Simulation summary

Task: estimate the PBEsol result for a (010)-oriented surface of intermetallic MgTiAu4 (space group Cmmm, No. 65) (film 8.6 angstroms in thickness).
Answer: workfunction 5.06 eV

Q: What does PBEsol give for a neutral P vacancy defect (Vac_P) (site 3 of 4) in InGa6P7 (indium gallium phosphide) (space group P1, No. 1) (28-atom supercell) (remark: doubtful: the moment doesn't fit the electron count, so bands are partly filled on this k-mesh)?
A: The calculated largest energy gap near the Fermi level is 0.587 eV and the calculated ε(lowest unoccupied) − ε(highest occupied) is 0.000 eV.

Task: estimate the HSE06 result for the (100) surface of LaCoSb2 (space group P4/nmm) (10.9 Å film).
Answer: calculated VBM–CBM gap 0.00 eV

Task: estimate the HSE06 result for the (110) surface of Y3NbRu4 (space group P4/mmm) (11.6 Å film).
Answer: DOS near EF (about ±0.2 eV) 0.439 states/eV per atom

Q: What does mBEEF give for the (010) surface of Sc3NiCu2 (space group Cmmm) (13.4 Å film)?
A: The workfunction is 3.50 eV.

Task: estimate the HSE06 result for a (100)-oriented surface of intermetallic W6Mo (space group Fmmm, No. 69) (film 7.9 angstroms in thickness) (remark: doubtful: it includes the strain energy of another functional's geometry).
Answer: surface energy σ 4.35 J/m^2

Q: What does HSE06 give for In-site Pb (Pb_In) (site 2 of 3) in Al5In3P6As2 (space group Pm, No. 6) (1 out of 6)?
A: The calculated largest energy gap near the Fermi level is 0.676 eV and the calculated ε(lowest unoccupied) − ε(highest occupied) is 0.000 eV.

Q: What does PBEsol give for Sc4CS3 (space group Cmmm)?
A: The DOS near EF (about ±0.4 eV) is 0.317 states/eV per atom, the polycrystalline shear modulus in the Voigt-Reuss-Hill approximation is 82.84 GPa, the VRH-averaged elastic modulus E is 201.5 GPa, the Γ-point frequency of the computational cell's topmost phonon branch is 470.5 cm-1, the ν_VRH is 0.216 and the aggregate compressional wave velocity VP is 7.815 km/s.